Calculated properties

Task: estimate the r2SCAN+rVV10 result for a shorted capacitor of wurtzite AlN (0001) between Al-ended NiAl(001) electrodes (8 cation planes thick, CsCl-type NiAl strained to fit the film, abrupt single-domain model, planes counted from the interface that the polarization points away from) (remark: not checked against measurements; the electrode is strained by up to 6.0%).
Answer: out-of-plane polar shift between the cation and anion sublattices at cation layer 1 0.61 Å, out-of-plane polar shift between the cation and anion sublattices at cation layer 2 0.60 Å, out-of-plane polar shift between the cation and anion sublattices at cation layer 3 0.60 Å, out-of-plane polar shift between the cation and anion sublattices at cation layer 4 0.60 Å, out-of-plane polar shift between the cation and anion sublattices at cation layer 5 0.60 Å and out-of-plane polar shift between the cation and anion sublattices at cation layer 6 0.60 Å